Formula & System & Theory & Remark & Result \\
\hline
free-standing TiO$_2$(110) thin film (rutile, P42/mnm, 6 cation layers) & 2×1 supercell, non-passivated, 2 Nd_Ti and 1 V_O in each 38 Å² cell, dopants placed in the outermost cation layer & r2SCAN+rVV10 & not checked against measurements & solution energy (taking up hexagonal Nd2O3 and giving off rutile TiO2) 0.315 eV per Nd; change in vacuum-level offset upon doping (face nearer the dopants minus far face) 0.08 eV \\
unsupported (-111) nanosheet comprising 6 cationic layers of m-ZrO$_2$ (P21/c) & unpassivated, 44 Å² surface cell containing 2 Nd_Zr and 1 oxygen vacancy, dopants mid-slab & one-shot HSE06 on r2SCAN+rVV10 orbitals and geometries & not checked against measurements & ΔE$_{sol}$ for host + hexagonal Nd$_2$O$_3$ → Nd-doped host + monoclinic ZrO$_2$ 0.682 eV per Nd \\